Task: estimate the r2SCAN result for ZrIn2Al in I-4m2, #119.
Answer: real dielectric function ε_1(633 nm) 20 and optical dielectric constant (imaginary part, 633 nm) 21

Task: estimate the r2SCAN result for LaPdIn2 in Cmcm.
Answer: real dielectric function ε_1(633 nm) -1.8 and optical dielectric constant (imaginary part, 633 nm) 25

Task: estimate the r2SCAN result for Ag6CrSiO8 in I41/amd, #141.
Answer: real dielectric function ε_1(633 nm) 8.6 and optical dielectric constant (imaginary part, 633 nm) 2.5

Task: estimate the r2SCAN+rVV10 result for PdBi2 in Fm-3m, #225.
Answer: real dielectric function ε_1(633 nm) -7.6 and optical dielectric constant (imaginary part, 633 nm) 22